Sc$_{2}$Pd$_{5}$Pt in Pbam was studied in r²SCAN, where its ⟨V$_{Bader}$⟩(Sc) equals 9.7 Å³, its ⟨V$_{Bader}$⟩(Pd) equals 17.3 Å³ and its ⟨V$_{Bader}$⟩(Pt) equals 19.7 Å³.

Within r²SCAN, the 189Os Mössbauer spectrum of ScOsGe$_{2}$ in Pbam is found to have an average Mössbauer isomer shift with respect to the iridium-189 source of 0.53 mm/s.

trigonal magnesium chromium plutonium oxide (MgCrPuO6) in #163 was studied in r²SCAN+U, where its Cr quadrupolar coupling magnitude equals 4.79 MHz, its highest NQR transition frequency for Cr equals 2.39 MHz, its EFG tensor eigenvalue V$_{zz}$ for O equals 5.59 ×10²¹ V/m², its asymmetry parameter of the electric field gradient at O equals 0.53, its O quadrupolar coupling magnitude equals 3.46 MHz and its highest NQR transition frequency for O equals 0.989 MHz.

LiAgSn$_{2}$Br$_{6}$ in R3 was studied in r²SCAN+rVV10, where its enthalpy of formation equals -0.90 eV per atom.

Within r²SCAN, Ca$_{2}$Rh$_{2}$Ge in C2/c is found to have a ρλ figure of merit along the worst transport axis of 44.9 ×10⁻¹⁶ Ω m².

Within r²SCAN+U, Ba$_{2}$CeUO$_{6}$ in C2/m is found to have an effective electron mass in the b direction of 2.3 mₑ, a conduction-band effective mass at 12° from the a axis of 2.4 mₑ and an electron effective mass in a direction tilted 12 degrees from the perpendicular to the ab plane of 3.0 mₑ.

TiNb5Rh6 in Immm was studied in r²SCAN, where its real part of the relative permittivity at 633 nm equals -0.98 and its imaginary dielectric function ε$_{2}$(633 nm) equals 28.

Within r²SCAN+rVV10, Cs$_{2}$DyCl$_{5}$ in Pnma is found to have a ⟨V$_{Bader}$⟩(Cs) of 38.2 Å³, a ⟨V$_{Bader}$⟩(Dy) of 14.9 Å³ and a ⟨V$_{Bader}$⟩(Cl) of 33.6 Å³.

CsCaInCl$_{6}$ in P312 was studied in HSE, where its calculated minimum direct energy gap equals 5.38 eV and its bandgap calculated with spin–orbit coupling (SOC) equals 5.34 eV.

Within r²SCAN+SOC, FeCo in P21/m is found to have a magneto-crystalline anisotropy energy density K$_{MCA}$ of 0.10 MJ/m³, a magnetocrystalline anisotropy energy of 0.0071 meV per magnetic atom, an anisotropy field B$_{a}$ of 0.10 T, a magnetic hardness parameter κ of 0.15, a theoretical (BH)_max of 192 kJ/m³ and a spin magnetization of 2.41 T. In experiments on Fe0.5Co0.5 (alloy), the magnetic anisotropy constant is -0.0068 MJ/m³ (293 K, K1; composition in %). In experiments on FeCo (phase not stated), the saturation magnetisation is 2.4 T (Permendur, nominal 50% Co 50% Fe).

C$_{12}$H$_{8}$CuIN$_{4}$ in P-1 was studied in HSE, where its calculated minimum direct energy gap equals 2.39 eV, its bandgap calculated with spin–orbit coupling (SOC) equals 2.29 eV and its calculated smallest direct gap including spin–orbit coupling (SOC) equals 2.34 eV.

Within r²SCAN, TaMo in P4/nmm is found to have a Fermi-level DOS projected onto Ta 5d orbitals (per eV per Ta atom) of 0.49 and a Fermi-level DOS projected onto Mo 4d orbitals (per eV per Mo atom) of 0.59.